Calculated properties

| crystal | space group | method | formation energy [eV atom⁻¹] |
|---|---|---|---|
| ZnS2 | Pa-3 | r2SCAN+D4 | -0.54 |
| BaMnF4 | Cmc2_1, #36 | LAK | -3.70 |